Computed values

We ran B2GP-PLYP-D3(BJ)//ωB97X-D3(BJ) on the TiCl₄⁻ + CO⁺ ion-pair channel of gas-phase TiCl₄(CO) under electron impact (remark: not checked against measurements) and found that its thermochemical reaction threshold ΔE(0 K) is 11.41 eV.

We ran RPBE//rev-vdW-DF2 on the reaction Ti(N(CH3)2)4* → Ti(N(CH3)2)3* + N(CH3)2* on Si-terminated C49-TiSi2(021) (axes a < c < b) and found that its apparent activation barrier, referenced to the gas-phase reactant is 1.02 eV.

When gallium atom replacing molybdenum in a free-standing 2H-MoS₂ monolayer is calculated with rev-vdW-DF2, the equilibrium charge state at midgap is 0.00 e.

When the gas-phase dissociative electron attachment e⁻ + TeEtF → TeEt + F⁻ is calculated with B2GP-PLYP-D3(BJ)//ωB97X-D3(BJ) (remark: not checked against measurements), the thermochemical reaction threshold ΔE(0 K) is 0.16 eV.